compound  symmetry  theory  remark  result
Pt2Si3(0001) [P63/mmc] on top of NiSb(0001) [P63/mmc]  -  r2SCAN+rVV10  -  shortest interatomic distance across the interface 2.32 Å; work function of Pt2Si3 minus that of NiSb -0.155 eV
film of Ir(111) [Fm-3m] on BaO2H2(10-1) [P21/c]  -  r2SCAN+rVV10 with HSE06 band edges  this method failed a lab check: a barrier's change between two metals on one substrate  n-type Schottky barrier 3.30 eV; p-type Schottky barrier 3.18 eV
WSe2(0001) [P63/mmc] on top of BP(111)B [F-43m]  -  r2SCAN+rVV10  -  ideal work of separation (W_sep) 0.459 J m⁻²; potential step due to the interface dipole -0.605 eV
Ta(100) [Im-3m] on top of Ta2Se(001) [P4/nmm]  -  r2SCAN+rVV10  -  ideal work of separation (W_sep) 2.25 J m⁻²; shortest interatomic distance across the interface 2.60 Å; work function of Ta minus that of Ta2Se 0.0977 eV
Li2AgSb(110) [F-43m] on a Si(100) [Fd-3m] substrate, lattice match 2  -  r2SCAN+rVV10 with HSE06 band edges  -  band offset VBM(Li2AgSb) − VBM(Si) 0.980 eV; band offset CBM(Li2AgSb) − CBM(Si) 0.530 eV
KH(100) [Fm-3m] on a Ge(100) [Fd-3m] substrate  -  r2SCAN+rVV10 with HSE06 band edges  -  band offset VBM(KH) − VBM(Ge) -4.10 eV; band offset CBM(KH) − CBM(Ge) -0.260 eV
amorphous Ti0.8La0.2O1.63N0.18 gate dielectric on 4H-SiC  -  DFT (r2SCAN)  a learned potential made the glass  insulator density 4.19 g/cc; relative permittivity of the insulating film at optical frequencies 5.11
Ba2Nb5O9(001) [P4/mmm] on top of Ga2Te5(121) [I4/m]  -  r2SCAN+rVV10  -  shortest interatomic distance across the interface 3.43 Å; potential step due to the interface dipole -2.67 eV
Ba2PdO3  Immm  DFT (r2SCAN)  -  calculated band gap 0.29 eV
Pbcn V2C(010) on Im-3m W(110)  -  r2SCAN+rVV10  -  ideal work of separation (W_sep) 5.22 J m⁻²; shortest interatomic distance across the interface 2.04 Å; work function of V2C minus that of W -1.46 eV
Zr3GeO8(101) [I-42m] on top of CsS(011) [Immm]  -  r2SCAN+rVV10  -  ideal work of separation (W_sep) 1.15 J m⁻²; shortest interatomic distance across the interface 2.70 Å; potential step due to the interface dipole 1.84 eV
Ta/ZnS(001) contact  -  DFT (r2SCAN)  -  interface energy 0.124 J m⁻²
AlAs(111)A [F-43m] on an InP(111)B [F-43m] substrate, lattice match 3  -  r2SCAN+rVV10 with HSE06 band edges  -  band offset VBM(AlAs) − VBM(InP) -0.200 eV; band offset CBM(AlAs) − CBM(InP) 0.398 eV
V on CdSe(0001)  -  r2SCAN with HSE06 band edges  this method failed a lab check: a barrier's change between two contacts on one III–V crystal; this method failed a lab check: a barrier's change between two nitrides or other such compounds on Si or Ge  n-type Schottky barrier -0.239 eV; p-type Schottky barrier 1.65 eV
MgB9N(0001) [R-3m] on top of SnO2(101) [P42/mnm]  -  r2SCAN+rVV10  -  ideal work of separation (W_sep) 3.09 J m⁻²; shortest interatomic distance across the interface 1.40 Å; potential step due to the interface dipole -1.02 eV
AlGaN2(100) [Pmc21] [wurtzite (11-20)] on top of NdNbO4(010) [C2/c]  -  r2SCAN+rVV10  -  ideal work of separation (W_sep) 2.47 J m⁻²; shortest interatomic distance across the interface 1.80 Å; potential step due to the interface dipole 0.201 eV
YCo5(0001) [P6/mmm] on top of V2AlC(0001) [P63/mmc]  -  r2SCAN+rVV10  -  ideal work of separation (W_sep) 5.46 J m⁻²; shortest interatomic distance across the interface 2.48 Å; work function of YCo5 minus that of V2AlC -0.483 eV
I4/mmm TiAl3(112) on Fm-3m Cu(110)  -  r2SCAN+rVV10  -  ideal work of separation (W_sep) 3.30 J m⁻²; shortest interatomic distance across the interface 2.36 Å; work function of TiAl3 minus that of Cu -0.314 eV
Ta(110) on TiO2(110) (rutile structure)  -  r2SCAN+rVV10  -  interface spacing 1.32 Å
film of Rh(100) [Fm-3m] on LaN(100) [Fm-3m]  -  r2SCAN+rVV10 with HSE06 band edges  this method failed a lab check: a barrier's change between two metals on one substrate  n-type Schottky barrier -0.142 eV; p-type Schottky barrier 0.784 eV
Si/Si0.84375Ge0.15625 on Si0.6875Ge0.3125(001)  -  HSE06 + SOC  -  band offset CBM(Si0.84375Ge0.15625) − CBM(Si) 0.127 eV; band offset VBM(Si) − VBM(Si0.84375Ge0.15625) -0.0747 eV; calculated energy gap of Si 0.918 eV; calculated energy gap of Si0.84375Ge0.15625 0.970 eV
In(101) on a Ta-terminated tungsten carbide-type TaN(10−11) substrate  -  r2SCAN+rVV10  -  separation work 2.68 J m⁻²; effective work of adhesion min(W_sep, 2γ_metal) 1.03 J m⁻²; Young's contact angle 0 deg; interface spacing 2.47 Å
TaC(100) [Fm-3m] on top of TbTe(100) [Fm-3m]  -  r2SCAN+rVV10  -  ideal work of separation (W_sep) 1.37 J m⁻²; shortest interatomic distance across the interface 2.45 Å; work function of TaC minus that of TbTe 0.207 eV
LaS(100) [Fm-3m] on top of CaCN2(01-12) [R-3m]  -  r2SCAN+rVV10  this method failed a lab check: work of separation  ideal work of separation (W_sep) 0.579 J m⁻²
Zn-doped Al at 700 K  -  DFT (r2SCAN)  -  free energy of grain boundary segregation -0.159 eV; most negative segregation energy -0.212 eV; excess volume per solute atom -1.00 Å³
MgO(100) [Fm-3m] on top of Mg2NF(001) [I41/amd]  -  r2SCAN+rVV10  -  ideal work of separation (W_sep) 1.93 J m⁻²; shortest interatomic distance across the interface 2.05 Å; potential step due to the interface dipole -0.117 eV
Pb(111) on a SrHfO3(001) substrate  -  r2SCAN+rVV10  this method failed a lab check: a work of adhesion's change between two substrates  separation work 0.590 J m⁻²; effective work of adhesion min(W_sep, 2γ_metal) 0.592 J m⁻²; Young's contact angle 74.3 deg
Co3Si  Fm-3m  DFT (r2SCAN)  -  D_calc 7.99 g/cc; E_hull (compound itself excluded from the hull) -1 meV/atom; energy of cohesion 4.95 eV atom⁻¹; N(EF) 0.70 per eV per atom
cubic perovskite BaNbO3  -  DFT (PBEsol)  -  bulk modulus 187 GPa
film of NiAl(110) [Pm-3m] on TiO2(100) [P42/mnm]  -  r2SCAN+rVV10 with HSE06 band edges  this method failed a lab check: a barrier's change between two metals on one substrate  n-type Schottky barrier 0.458 eV; p-type Schottky barrier 2.92 eV
CdBr2 on HfS2  -  HSE06 with r2SCAN's spin-orbit shift  -  calculated energy gap of HfS2 2.01 eV; calculated energy gap of CdBr2 4.38 eV
SnSe2/WSi2N4 heterobilayer  -  r2SCAN+rVV10  unreliable, as it has next to no gap  binding energy per unit area 16.0 meV Å⁻²; interlayer separation 3.43 Å; interface dipole barrier 0.133 eV